- Al(CH3)3Cl on Mo(111): rev-vdW-DF2 (remark: some starts fell apart, so it may be short-lived) net Bader charge on the adsorbate -0.78 e, work function change on adsorption (one adsorbate per 1.2 nm²) 0.08 eV, highest harmonic wavenumber of the adsorbate 3035 cm-1
- Ru(dmbd)(CO)2 adsorbed on Ru(10-15), dmbd: 2,3-dimethylbutadiene: rev-vdW-DF2 (remark: a bond is so stretched that an adsorbate may be little more than its pieces) net Bader charge on the adsorbate -1.05 e, work function change on adsorption (one adsorbate per 1.69 nm²) -0.27 eV, highest harmonic wavenumber of the adsorbate 3076 cm-1